Relaxed structures from a DFT study of interstitial C near the interface of nitrided SiO2 on the polar faces of 4H-SiC

They can include metastable forms and reference structures, such as a clean host or a free molecule. Learned potentials proposed many of the starting structures, and made any amorphous part.

A periodic cell (C84H3N13O62Si122), relaxed in r2SCAN:
284
Lattice="11.0972 0 0 -0.4268 11.089 0 -0.4669 -0.38 26.8402" pbc="T T T"
C 8 0.72 0.549
C 2.036 2.073 0.719
C 6.348 6.525 0.746
C 3.292 7.296 0.683
C 0.213 7.959 0.673
C 10.142 2.954 0.802
N 5.016 1.39 0.929
C 1.227 5.069 0.867
N 8.385 8.798 0.885
N 5.417 9.579 0.865
N 2.46 10.263 0.943
N 10.554 10.983 0.901
N 7.106 3.619 0.977
N 4.205 4.295 0.975
N 9.259 5.833 1.006
Si 7.115 10.022 1.249
Si 9.741 1.15 1.309
Si 5.036 7.863 1.267
Si 2.003 8.561 1.32
Si 10.056 9.3 1.292
Si 1.588 0.338 1.359
Si 6.692 1.915 1.354
Si 3.768 2.601 1.362
Si 0.776 3.344 1.429
Si 8.788 4.146 1.433
Si 5.853 4.789 1.435
Si 2.955 5.526 1.425
Si 8.058 7.086 1.396
Si 4.15 10.77 1.359
Si -0.148 6.26 1.458
C 9.697 1.146 3.217
C 6.722 1.869 3.247
C 5.005 7.782 3.191
C 2.003 8.507 3.223
C 10.137 9.249 3.21
C 7.142 10.04 3.183
C 4.154 10.744 3.248
C 1.59 0.39 3.251
C 3.724 2.603 3.262
C 0.758 3.345 3.298
C 8.844 4.099 3.302
C 5.868 4.838 3.305
C 2.894 5.573 3.296
C -0.108 6.297 3.313
C 7.992 7.066 3.275
Si 8.851 10.5 3.843
Si 6.29 0.151 3.873
Si 3.299 0.88 3.889
Si 0.313 1.616 3.887
Si 8.421 2.364 3.89
Si 5.437 3.1 3.9
Si 2.465 3.839 3.916
Si 10.56 4.572 3.924
Si 7.57 5.338 3.921
Si 4.594 6.072 3.903
Si 1.602 6.796 3.903
Si 9.703 7.547 3.901
Si 6.711 8.307 3.851
Si 3.723 9.015 3.853
Si 0.735 9.75 3.869
C 6.292 0.148 5.776
C 3.304 0.883 5.786
C 0.315 1.619 5.784
C 8.427 2.362 5.787
C 5.442 3.102 5.792
C 2.459 3.842 5.803
C 10.564 4.578 5.808
C 7.575 5.331 5.806
C 4.591 6.07 5.795
C 1.601 6.799 5.797
C 9.706 7.544 5.793
C 6.711 8.291 5.762
C 3.727 9.012 5.763
C 0.743 9.75 5.771
C 8.852 10.494 5.755
Si 1.597 0.385 6.399
Si 9.705 1.126 6.399
Si 6.721 1.87 6.41
Si 3.736 2.607 6.415
Si 0.749 3.345 6.416
Si 8.852 4.091 6.414
Si 5.867 4.832 6.418
Si 2.885 5.571 6.419
Si -0.11 6.31 6.416
Si 7.995 7.058 6.411
Si 5.01 7.793 6.406
Si 2.024 8.524 6.409
Si 10.133 9.268 6.4
Si 7.143 10.007 6.395
Si 4.158 10.737 6.399
C 1.602 0.386 8.291
C 9.708 1.126 8.29
C 6.723 1.875 8.302
C 3.739 2.608 8.302
C 0.749 3.346 8.305
C 8.852 4.093 8.295
C 5.868 4.828 8.306
C 2.884 5.566 8.305
C -0.11 6.311 8.302
C 7.998 7.054 8.305
C 5.01 7.785 8.296
C 2.024 8.523 8.305
C 10.135 9.27 8.293
C 7.144 10.003 8.29
C 4.16 10.736 8.297
Si -0.101 -0.1 8.921
Si 7.998 0.637 8.92
Si 5.016 1.373 8.929
Si 2.036 2.106 8.92
Si 10.125 2.858 8.907
Si 7.153 3.603 8.939
Si 4.165 4.335 8.941
Si 1.175 5.084 8.927
Si 9.282 5.815 8.936
Si 6.288 6.556 8.936
Si 3.306 7.289 8.942
Si 0.312 8.035 8.936
Si 8.429 8.781 8.928
Si 5.437 9.501 8.933
Si 2.453 10.245 8.931
C -0.094 -0.092 10.829
C 7.995 0.638 10.818
C 5.019 1.37 10.821
C 2.04 2.102 10.814
C 10.124 2.857 10.791
C 7.167 3.609 10.839
C 4.172 4.333 10.837
C 1.173 5.088 10.819
C 9.286 5.816 10.834
C 6.291 6.554 10.83
C 3.299 7.281 10.838
C 0.302 8.037 10.833
C 8.433 8.789 10.82
C 5.433 9.489 10.833
C 2.455 10.236 10.84
Si 1.62 0.379 11.449
Si 9.704 1.136 11.397
Si 6.722 1.886 11.442
Si 0.741 3.352 11.352
Si 8.002 7.061 11.433
Si 7.134 9.999 11.445
Si 3.749 2.607 11.454
Si 8.881 4.097 11.483
Si 5.881 4.832 11.473
Si 2.883 5.554 11.479
Si -0.112 6.312 11.484
Si 5.001 7.757 11.487
Si 2.007 8.503 11.468
Si 10.135 9.279 11.47
Si 4.168 10.731 11.453
C 0.739 3.322 13.194
C 9.707 1.137 13.318
C 6.73 1.893 13.31
C 3.761 2.598 13.338
C 8.005 7.077 13.289
C 1.998 8.493 13.329
C 7.119 10.01 13.326
C 4.161 10.715 13.339
C 8.92 4.101 13.428
C 5.912 4.838 13.377
C 2.873 5.512 13.367
C -0.112 6.326 13.383
C 4.982 7.73 13.406
C 10.127 9.315 13.376
C 1.63 0.368 13.475
Si 0.33 1.629 13.642
Si 6.278 0.165 13.939
Si 2.407 3.757 13.936
Si 7.632 5.373 13.945
Si 3.694 8.984 13.934
Si 3.377 0.892 13.991
Si 8.431 2.388 13.952
Si 5.47 3.133 13.993
Si -0.391 4.575 14.032
Si 4.566 5.972 14.048
Si 9.68 7.594 13.965
Si 6.702 8.272 13.965
Si 8.803 10.511 13.953
Si 1.608 6.748 14.059
Si 0.74 9.689 14.081
H 6.706 8.297 15.441
O 3.48 8.945 15.543
O 3.652 0.973 15.61
O 8.431 2.172 15.58
O 7.759 5.577 15.555
O 8.564 10.729 15.577
N 6.316 0.41 15.676
C 1.756 3.805 15.669
C 0.579 4.484 15.741
O 4.545 5.65 15.681
N 9.477 7.793 15.664
N 5.397 3.099 15.756
N 1.642 6.806 15.78
N 0.759 9.418 15.808
Si 7.934 0.736 16.202
Si 5.069 1.455 16.29
Si 2.138 8.366 16.306
Si 8.715 6.492 16.519
H 2.372 3.813 16.559
Si 5.02 4.492 16.746
Si -0.544 8.686 16.707
Si 0.43 5.915 17.048
O 9.85 5.562 17.14
O 7.78 7.201 17.614
O 0.143 7.536 17.598
O 6.082 5.201 17.744
O 7.898 0.824 17.777
O 2.691 8.382 17.811
O 4.891 1.472 17.898
O 3.957 3.893 17.865
O 9.893 9.608 17.861
Si 6.685 6.474 18.542
O 1.062 5.497 18.563
Si 3.958 2.523 18.744
O 0.096 0.712 18.926
O 2.453 1.948 18.871
O 5.593 7.618 18.863
O 1.835 10.38 19.163
Si 9.962 10.413 19.249
Si 7.562 0.298 19.264
Si 2.357 8.851 19.303
O 5.898 10.334 19.3
Si 1.616 0.737 19.506
O 8.457 10.615 19.728
Si 5.331 8.891 19.828
O 7.438 5.927 19.853
Si 0.639 6.313 19.924
O 1.347 7.795 20.001
O 7.414 1.647 20.136
O 10.102 6.228 20.089
O 3.75 8.96 20.122
O 4.543 2.673 20.23
O -0.427 9.812 20.617
O 8.845 3.889 20.743
Si 8.768 5.526 20.677
O 1.473 0.828 21.135
O 6.08 8.54 21.208
Si 7.884 2.7 21.284
O 1.165 5.65 21.336
Si 5.095 2.562 21.738
O 6.499 3.366 21.826
Si 0.206 10.699 21.837
O 5.443 1.041 22.199
O 8.537 6.058 22.183
O 7.611 10.444 22.169
O 8.624 1.881 22.48
Si 6.61 9.239 22.543
O 10.534 0.142 22.769
O 3.974 3.091 22.757
O 1.238 9.926 22.822
Si 1.281 5.784 22.933
Si 8.968 0.379 22.992
O 2.345 6.911 23.416
O 7.383 8.145 23.395
O 5.387 9.836 23.412
O 1.822 4.375 23.502
Si 7.728 6.582 23.453
Si 5.287 0.252 23.605
O 6.377 5.708 23.651
O -0.097 6.139 23.702
O 3.722 0.209 23.918
Si 3.166 3.67 24.018
Si 2.023 10.353 24.177
O 8.61 0.063 24.561
O 4.575 7.322 24.695
O 6.122 0.948 24.83
O 4.181 4.689 24.762
Si 5.284 5.865 24.817
O 8.632 6.504 24.775
Si 2.972 7.508 24.771
O 2.536 9.037 24.937
O 2.633 2.552 25.064
Si 10.135 6.062 25.065
O 1.503 0.133 25.151
O -0.057 2.159 25.212
O 8.273 2.412 25.36
Si 7.602 0.912 25.52
O 10.02 4.486 25.467
Si 1.423 1.662 25.682
Si 9.747 2.933 25.823
O 2.519 6.686 26.112
O -0.298 7.164 26.101
O 6.123 5.859 26.197
H 0.806 4.693 26.617

A periodic cell (C84H3N13O62Si122, charge +1, net moment 1 μB), relaxed in r2SCAN:
284
Lattice="11.0972 0 0 -0.4268 11.089 0 -0.4669 -0.38 26.8402" pbc="T T T"
C 7.987 0.703 0.549
C 2.029 2.06 0.714
C 3.29 7.288 0.691
C 0.213 7.949 0.679
C 10.132 2.938 0.796
C 6.344 6.516 0.751
N 5.007 1.381 0.923
C 1.219 5.059 0.864
N 8.377 8.789 0.884
N 5.408 9.569 0.864
N 2.452 10.253 0.941
N 10.546 10.973 0.897
N 7.098 3.61 0.969
N 4.196 4.287 0.971
N 9.254 5.826 1.002
Si 9.731 1.137 1.307
Si 6.682 1.906 1.349
Si 5.03 7.855 1.274
Si 1.997 8.553 1.325
Si 10.049 9.291 1.287
Si 7.105 10.01 1.25
Si 1.579 0.327 1.358
Si 3.76 2.591 1.358
Si 0.767 3.334 1.422
Si 8.78 4.138 1.425
Si 5.845 4.779 1.431
Si 2.947 5.517 1.424
Si 8.052 7.078 1.397
Si 4.141 10.761 1.357
Si -0.155 6.252 1.461
C 1.58 0.383 3.249
C 9.685 1.138 3.213
C 6.711 1.862 3.242
C 4.996 7.777 3.195
C 1.995 8.502 3.225
C 10.128 9.243 3.206
C 7.131 10.033 3.183
C 4.144 10.738 3.247
C 3.715 2.596 3.257
C 0.747 3.338 3.291
C 8.834 4.092 3.295
C 5.858 4.833 3.3
C 2.885 5.568 3.293
C -0.117 6.292 3.314
C 7.982 7.061 3.275
Si 8.84 10.491 3.839
Si 6.278 0.145 3.872
Si 3.289 0.875 3.886
Si 0.302 1.609 3.88
Si 8.409 2.358 3.883
Si 5.428 3.095 3.893
Si 2.455 3.834 3.908
Si 10.549 4.566 3.916
Si 7.559 5.333 3.914
Si 4.585 6.068 3.898
Si 1.593 6.792 3.901
Si 9.692 7.544 3.897
Si 6.701 8.302 3.852
Si 3.712 9.011 3.856
Si 0.724 9.743 3.866
C 6.277 0.146 5.778
C 3.291 0.881 5.785
C 0.301 1.615 5.776
C 8.413 2.359 5.781
C 5.433 3.101 5.786
C 2.449 3.842 5.795
C 10.55 4.577 5.799
C 7.559 5.332 5.799
C 4.582 6.071 5.79
C 1.589 6.799 5.794
C 9.69 7.545 5.789
C 6.696 8.29 5.766
C 3.712 9.012 5.769
C 0.728 9.744 5.769
C 8.837 10.488 5.751
Si 1.582 0.378 6.389
Si 9.691 1.118 6.383
Si 6.707 1.868 6.405
Si 3.728 2.608 6.402
Si 0.737 3.344 6.4
Si 8.835 4.093 6.396
Si 5.853 4.833 6.41
Si 2.877 5.572 6.406
Si -0.126 6.313 6.399
Si 7.98 7.059 6.406
Si 4.995 7.793 6.407
Si 2.009 8.521 6.411
Si 10.119 9.267 6.4
Si 7.129 10.007 6.394
Si 4.142 10.737 6.402
C 1.584 0.378 8.278
C 9.69 1.117 8.271
C 6.707 1.874 8.304
C 3.733 2.615 8.288
C 0.737 3.349 8.289
C 8.829 4.101 8.277
C 5.848 4.834 8.306
C 2.878 5.574 8.291
C -0.131 6.322 8.282
C 7.981 7.058 8.306
C 4.993 7.789 8.305
C 2.007 8.523 8.316
C 10.12 9.273 8.302
C 7.127 10.007 8.298
C 4.14 10.739 8.307
Si -0.117 -0.092 8.924
Si 7.987 0.641 8.92
Si 4.997 1.379 8.928
Si 2.035 2.092 8.881
Si 10.096 2.851 8.857
Si 7.13 3.606 8.922
Si 4.144 4.34 8.938
Si 1.165 5.109 8.883
Si 9.269 5.822 8.916
Si 6.272 6.56 8.934
Si 3.288 7.292 8.947
Si 0.294 8.035 8.941
Si 8.413 8.785 8.927
Si 5.419 9.506 8.935
Si 2.429 10.247 8.943
C 10.087 2.853 10.717
C -0.111 -0.079 10.845
C 7.988 0.649 10.832
C 4.991 1.381 10.836
C 2.045 2.085 10.75
C 7.137 3.612 10.828
C 1.164 5.123 10.751
C 9.273 5.826 10.825
C 6.275 6.56 10.838
C 8.415 8.796 10.828
C 5.412 9.498 10.844
C 4.146 4.345 10.855
C 3.278 7.287 10.862
C 0.281 8.035 10.857
C 2.42 10.245 10.862
Si 0.735 3.352 11.15
Si 9.708 1.162 11.422
Si 6.697 1.887 11.42
Si 8.867 4.093 11.405
Si 7.989 7.068 11.428
Si 7.117 10.01 11.44
Si 1.591 0.411 11.496
Si 3.704 2.62 11.458
Si 5.862 4.84 11.472
Si 2.844 5.559 11.485
Si -0.119 6.297 11.482
Si 4.983 7.765 11.489
Si 1.984 8.512 11.485
Si 10.119 9.294 11.468
Si 4.135 10.738 11.452
C 0.735 3.346 12.879
C 6.677 1.894 13.322
C 8.908 4.097 13.338
C 7.998 7.084 13.297
C 7.107 10.022 13.336
C 4.129 10.728 13.348
C 9.724 1.187 13.372
C 3.69 2.631 13.379
C 5.905 4.847 13.395
C 2.823 5.523 13.431
C -0.127 6.277 13.447
C 4.965 7.736 13.422
C 1.966 8.506 13.375
C 10.114 9.331 13.385
C 1.589 0.434 13.495
Si 8.398 2.406 13.807
Si 6.245 0.158 13.918
Si 0.378 1.863 13.91
Si 2.216 3.762 13.892
Si -0.362 4.415 13.899
Si 7.655 5.368 13.918
Si 3.679 8.998 13.936
Si 8.8 10.55 13.927
Si 3.329 0.906 14.003
Si 5.417 3.149 13.995
Si 9.676 7.603 13.963
Si 6.693 8.274 13.969
Si 4.547 5.974 14.062
Si 1.57 6.757 14.092
Si 0.719 9.761 14.079
C 0.738 3.326 15.204
O 7.952 5.483 15.532
H 6.714 8.283 15.452
O 3.625 0.993 15.633
O 3.487 8.973 15.562
O 8.549 10.707 15.585
N 6.26 0.374 15.68
O 4.545 5.655 15.701
N 9.496 7.809 15.675
C 8.451 2.293 15.815
N 5.435 3.091 15.765
N 0.735 9.453 15.829
N 1.642 6.823 15.871
Si 7.82 0.48 16.317
Si 5.032 1.47 16.308
H 0.726 3.308 16.293
Si 2.138 8.466 16.314
Si 8.986 6.35 16.439
O 8.891 3.051 16.597
Si 5.021 4.49 16.749
O 10.363 5.482 16.688
Si -0.62 8.795 16.712
Si 0.619 6.277 17.185
O 6.137 5.163 17.715
O 0.035 7.705 17.732
O 3.926 3.9 17.83
O 8.215 6.787 17.76
O 2.596 8.456 17.841
O 9.744 9.701 17.84
O 7.81 0.599 17.87
O 4.905 1.494 17.919
O 1.161 5.654 18.6
Si 6.889 6.326 18.553
O 0.3 0.62 18.848
Si 4.004 2.572 18.78
O 5.963 7.64 18.766
O 2.525 1.974 19.006
Si 10.03 10.442 19.252
Si 7.607 0.28 19.444
Si 2.461 8.836 19.396
O 2.111 10.415 19.436
O 5.999 10.269 19.535
Si 1.731 0.723 19.616
O 7.46 5.741 19.932
Si 5.511 8.743 19.867
O 8.608 10.798 19.873
Si 0.684 6.348 20.035
O 10.146 6.18 20.12
O 1.409 7.816 20.093
O 3.919 8.684 20.059
O 7.444 1.707 20.167
O 4.663 2.795 20.224
O -0.339 9.766 20.567
Si 8.818 5.494 20.782
O 8.948 3.869 20.93
O 1.391 0.849 21.207
O 6.185 8.324 21.265
Si 7.937 2.682 21.388
O 1.207 5.624 21.39
Si 5.137 2.594 21.76
O 6.561 3.354 21.935
Si 0.211 10.632 21.854
O 5.438 1.047 22.16
O 8.565 6.171 22.216
O 7.55 10.384 22.178
O 8.664 1.783 22.521
Si 6.579 9.159 22.582
O 3.981 3.102 22.748
O 10.502 -0.047 22.787
O 1.276 9.877 22.81
Si 8.954 0.268 23.021
Si 1.3 5.767 22.997
O 5.284 9.789 23.301
O 2.346 6.916 23.439
Si 7.733 6.599 23.517
O 7.346 8.158 23.545
Si 5.271 0.229 23.553
O 1.838 4.361 23.554
O 6.402 5.687 23.661
O -0.098 6.112 23.721
O 3.708 0.229 23.876
Si 3.188 3.644 24.041
Si 2.041 10.343 24.172
O 8.601 -0.03 24.587
O 4.594 7.298 24.68
O 6.135 0.873 24.783
O 4.21 4.657 24.779
Si 5.301 5.844 24.825
O 8.643 6.486 24.824
Si 2.998 7.511 24.785
O 2.591 9.048 24.941
O 1.503 0.111 25.134
O 2.65 2.516 25.067
Si 10.142 6.031 25.094
O -0.054 2.131 25.201
O 8.279 2.35 25.34
Si 7.596 0.857 25.518
O 10.011 4.448 25.46
Si 1.424 1.637 25.679
Si 9.742 2.894 25.815
O 2.536 6.688 26.115
O -0.278 7.137 26.111
O 6.134 5.858 26.203
H 0.8 4.683 26.615

A periodic cell (C84H3N13O62Si122, charge +3, net moment 1 μB), relaxed in r2SCAN:
284
Lattice="11.0972 0 0 -0.4268 11.089 0 -0.4669 -0.38 26.8402" pbc="T T T"
C 7.967 0.685 0.541
C 2.006 2.043 0.714
C 3.255 7.25 0.667
C 0.211 7.909 0.668
C 10.107 2.924 0.792
C 6.311 6.497 0.752
N 4.984 1.365 0.926
C 1.189 5.033 0.864
N 8.364 8.771 0.897
N 5.384 9.558 0.871
N 2.431 10.243 0.945
N 10.524 10.956 0.903
N 7.071 3.595 0.97
N 4.166 4.264 0.978
N 9.224 5.812 1.012
Si 7.088 10.003 1.247
Si 9.702 1.126 1.302
Si 6.66 1.888 1.343
Si 5.015 7.863 1.292
Si 1.979 8.571 1.345
Si 10.028 9.288 1.297
Si 1.554 0.321 1.359
Si 3.732 2.568 1.362
Si 0.739 3.307 1.424
Si 8.752 4.117 1.426
Si 5.813 4.753 1.438
Si 2.916 5.476 1.431
Si 8.034 7.068 1.414
Si 4.121 10.757 1.362
Si -0.182 6.217 1.47
C 9.661 1.118 3.212
C 6.686 1.843 3.241
C 4.963 7.756 3.195
C 1.975 8.478 3.226
C 10.109 9.218 3.212
C 7.106 10.013 3.183
C 1.555 0.365 3.253
C 3.687 2.576 3.263
C 0.72 3.317 3.296
C 8.806 4.072 3.298
C 5.828 4.812 3.305
C 2.854 5.545 3.297
C -0.144 6.269 3.32
C 7.952 7.04 3.286
C 4.118 10.722 3.252
Si 8.811 10.478 3.841
Si 6.252 0.131 3.874
Si 3.262 0.859 3.895
Si 0.273 1.592 3.887
Si 8.38 2.339 3.887
Si 5.397 3.073 3.9
Si 2.425 3.81 3.917
Si 10.52 4.541 3.924
Si 7.53 5.308 3.923
Si 4.553 6.043 3.907
Si 1.565 6.766 3.909
Si 9.668 7.518 3.909
Si 6.677 8.287 3.86
Si 3.69 9.003 3.869
Si 0.698 9.735 3.877
C 6.247 0.124 5.778
C 3.261 0.861 5.793
C 0.271 1.594 5.785
C 8.382 2.336 5.785
C 5.397 3.078 5.794
C 2.416 3.82 5.806
C 10.52 4.552 5.809
C 7.528 5.305 5.807
C 4.545 6.048 5.798
C 1.558 6.776 5.802
C 9.661 7.518 5.797
C 6.663 8.266 5.768
C 3.683 8.992 5.773
C 0.7 9.724 5.777
C 8.808 10.466 5.753
Si 1.555 0.363 6.401
Si 9.66 1.1 6.392
Si 6.674 1.846 6.407
Si 3.693 2.586 6.418
Si 0.707 3.321 6.412
Si 8.805 4.065 6.409
Si 5.819 4.808 6.417
Si 2.841 5.546 6.423
Si -0.152 6.283 6.415
Si 7.947 7.031 6.41
Si 4.963 7.768 6.413
Si 1.981 8.498 6.415
Si 10.087 9.241 6.401
Si 7.097 9.982 6.395
Si 4.114 10.717 6.407
C 1.554 0.364 8.296
C 9.655 1.099 8.285
C 6.666 1.85 8.301
C 3.688 2.592 8.31
C 0.703 3.325 8.305
C 8.799 4.071 8.293
C 5.81 4.81 8.31
C 2.835 5.547 8.317
C -0.158 6.289 8.305
C 7.944 7.032 8.306
C 4.957 7.765 8.309
C 1.976 8.502 8.316
C 10.085 9.246 8.297
C 7.092 9.98 8.294
C 4.109 10.718 8.31
Si -0.152 -0.123 8.912
Si 7.941 0.615 8.911
Si 4.958 1.358 8.936
Si 1.988 2.085 8.916
Si 10.077 2.832 8.885
Si 7.09 3.58 8.921
Si 1.126 5.062 8.924
Si 9.231 5.797 8.921
Si 6.235 6.535 8.936
Si 0.263 8.015 8.933
Si 8.375 8.758 8.925
Si 5.384 9.482 8.937
Si 2.402 10.223 8.936
Si 4.111 4.316 8.952
Si 3.254 7.269 8.951
C -0.149 -0.115 10.826
C 7.929 0.617 10.814
C 4.947 1.364 10.84
C 1.986 2.082 10.82
C 10.073 2.829 10.766
C 7.09 3.586 10.817
C 1.122 5.066 10.83
C 9.232 5.798 10.825
C 6.233 6.537 10.841
C 0.252 8.022 10.841
C 8.373 8.768 10.827
C 5.372 9.474 10.845
C 4.11 4.321 10.869
C 3.242 7.264 10.864
C 2.4 10.216 10.858
Si 0.688 3.322 11.327
Si 1.564 0.361 11.438
Si 9.64 1.111 11.365
Si 6.654 1.867 11.433
Si 8.805 4.061 11.396
Si 7.944 7.039 11.428
Si 7.073 9.981 11.447
Si 3.676 2.601 11.486
Si 5.827 4.816 11.477
Si 2.824 5.542 11.499
Si -0.162 6.299 11.456
Si 4.947 7.745 11.495
Si 1.953 8.487 11.48
Si 10.074 9.262 11.457
Si 4.111 10.725 11.46
C 0.671 3.294 13.193
C 9.634 1.109 13.284
C 6.651 1.876 13.306
C 8.823 4.044 13.294
C 7.949 7.048 13.305
C 7.057 9.989 13.34
C 3.66 2.618 13.41
C 5.865 4.829 13.406
C 2.809 5.518 13.426
C -0.166 6.306 13.384
C 4.927 7.724 13.432
C 1.94 8.487 13.373
C 10.061 9.297 13.377
C 4.103 10.724 13.351
C 1.568 0.359 13.499
Si 0.246 1.591 13.607
Si 10.532 4.526 13.835
Si 8.358 2.353 13.903
Si 7.614 5.32 13.9
Si 9.627 7.577 13.927
Si 3.658 9.003 13.934
Si 8.737 10.499 13.941
Si 6.224 0.156 13.958
Si 3.319 0.89 14.034
Si 5.408 3.123 14.014
Si 2.288 3.794 13.995
Si 6.652 8.253 13.983
Si 4.53 5.97 14.079
Si 1.558 6.755 14.075
Si 0.66 9.695 14.069
O 8.411 2.173 15.534
O 8.076 5.336 15.502
H 6.694 8.239 15.465
C 0.126 4.414 15.582
O 3.472 9.052 15.562
O 8.538 10.718 15.571
N 6.294 0.41 15.698
O 3.623 0.974 15.654
C 1.41 4.005 15.722
O 4.539 5.663 15.719
N 9.528 7.684 15.662
N 5.378 3.097 15.768
N 0.669 9.432 15.816
N 1.7 6.885 15.861
Si 7.92 0.748 16.202
Si 5.054 1.459 16.325
Si 2.122 8.55 16.286
Si 9.059 6.229 16.393
O -0.467 5.277 16.609
H 1.947 4.119 16.667
Si 10.446 8.725 16.718
Si 5.043 4.49 16.762
Si 0.834 6.31 17.237
O 6.195 5.166 17.69
O -0.05 7.568 17.718
O 7.946 0.895 17.771
O 8.459 6.476 17.817
O 2.434 8.544 17.836
O 4.924 1.515 17.937
O 3.957 3.935 17.871
O 9.716 9.604 17.852
Si 7.013 6.267 18.547
O 6.241 7.687 18.616
O 0.473 0.47 18.722
O 1.295 5.68 18.652
Si 4.042 2.592 18.812
O 2.565 1.985 19.036
Si 10.084 10.425 19.209
Si 7.703 0.412 19.295
O 6.158 10.317 19.319
Si 2.559 8.86 19.411
Si 1.807 0.7 19.625
O 2.283 10.436 19.605
Si 5.69 8.793 19.68
O 9.134 -0.121 19.784
O 4.094 8.628 19.81
O 7.501 5.755 19.982
Si 0.763 6.374 20.092
O 1.522 7.828 20.131
O 7.45 1.752 20.152
O 4.696 2.845 20.249
O 10.226 6.183 20.152
O -0.34 9.738 20.547
Si 8.881 5.493 20.805
O 9.006 3.871 20.924
O 6.286 8.393 21.119
O 1.328 0.86 21.175
Si 7.976 2.693 21.381
O 1.273 5.62 21.424
Si 5.184 2.622 21.776
Si 0.203 10.619 21.832
O 6.611 3.372 21.956
O 5.46 1.064 22.144
O 7.582 10.418 22.123
O 8.627 6.148 22.249
O 8.708 1.797 22.515
Si 6.609 9.186 22.477
O 10.516 -0.077 22.795
O 4.035 3.119 22.785
O 1.289 9.877 22.781
Si 8.974 0.275 23.001
Si 1.342 5.752 23.029
O 5.289 9.776 23.193
Si 5.279 0.209 23.506
Si 7.756 6.627 23.504
O 2.384 6.91 23.454
O 7.342 8.171 23.457
O 1.869 4.353 23.598
O 6.429 5.71 23.684
O -0.057 6.106 23.749
O 3.719 0.212 23.846
Si 3.226 3.637 24.072
Si 2.039 10.349 24.145
O 8.607 -0.037 24.566
O 6.129 0.821 24.766
O 4.23 4.669 24.823
Si 5.323 5.851 24.838
O 8.666 6.569 24.826
O 4.605 7.308 24.752
Si 3.014 7.536 24.786
O 2.573 9.057 24.947
O 1.503 0.119 25.113
O 2.676 2.508 25.096
Si 10.137 6.027 25.083
O -0.05 2.158 25.204
O 8.262 2.334 25.337
Si 7.589 0.832 25.493
O 9.958 4.457 25.463
Si 1.424 1.639 25.67
Si 9.722 2.888 25.805
O 2.523 6.693 26.129
O -0.261 7.142 26.124
O 6.154 5.869 26.228
H 0.769 4.649 26.614
